Simulation summary

formula  case  theory  remark  conversion-step reaction energy (negative = exothermic) [eV]
bare bixbyite In2O3(111)  reaction In* + HfCl4(g) → [1 Hf in In's place, with 1 Cl adsorbed]* + InCl3(g) at a top In atom (originally bonded to 5 O), 1.78 nm² cell  HSE06-D3(BJ)//r²SCAN+rVV10  not checked against measurements  -2.31
clean amorphous HfO2 surface  reaction Hf* + TaCl5(g) → [1 Ta in Hf's place, with 1 Cl adsorbed]* + HfCl4(g) at a top Hf atom (originally bonded to 5 O), 1.19 nm² supercell  r²SCAN+rVV10  not checked against measurements; one patch of a glass that a learned potential made  -1.19
pristine wurtzite ZnO(10-10)  reaction Zn* + NbF5(g) → [1 Nb in Zn's place, with 3 F adsorbed]* + ZnF2(g) at a top Zn atom (originally bonded to 3 O), 1.34 nm² supercell  rev-vdW-DF2//r²SCAN+rVV10  not checked against measurements  -0.25
bare α-Al2O3(0001)  reaction Al* + NbCl5(g) → [1 Nb in Al's place, with 2 Cl adsorbed]* + AlCl3(g) at a top Al atom (originally bonded to 3 O), 1.37 nm² cell  r²SCAN+rVV10  not checked against measurements  -2.10